1. HfSi3C4 [P3m1], at 20 GPa: LAK (remark: doubtful) electron effective mass 1.50 m_e
2. Si$_{3}$GeO$_{8}$ [Pmmm, No. 47], +1.5% strain applied along the [100] axis: r²SCAN electron effective mass 0.43 m_e
3. cesium thallium trichloride [Fm$\bar{3}$m, No. 225], +1% strain applied along the [110] axis: rSCAN (remark: doubtful) electron effective mass 0.31 m_e
4. AlGaBN$_{3}$ [P3m1, No. 156], at a pressure of 10 GPa: GGA-PBEsol electron effective mass 0.40 m_e
5. SrHfC3N6 [R3]: GGA-PBEsol (remark: doubtful) electron effective mass 1.74 m_e
6. YLaNa$_{2}$O$_{4}$ [C2/m, No. 12], -2% strain applied along the [100] axis: GGA-PBEsol electron effective mass 0.45 m_e
7. Cs2NaAlCl6 [Fm-3m], -2% biaxial strain in the (001) plane: GLLB-SC electron effective mass 0.52 m_e
8. Al$_{4}$AsSb$_{2}$P [Pm, No. 6]: r²SCAN (remark: doubtful) electron effective mass 0.18 m_e